Simulation summary

HgO4Si2 in P6/mmm | r2SCAN+rVV10 | bulk modulus: 49 GPa
inverse spinel CuFe2O4 in Imma, element: Fe | PBEsol+U+V (U and V by linear response) | Eg (PBEsol+U+V): 2.29 eV
gamma′-GaNi3 | DFT-r2SCAN | heat of formation: -0.3 eV atom⁻¹
HfNa2S3 in C2/m | G0W0 with the Bethe-Salpeter equation (from r2SCAN) (remark: estimated for the indirect exciton, with the direct one at 3.42 eV) | calculated optical band gap (G0W0-BSE): 3.29 eV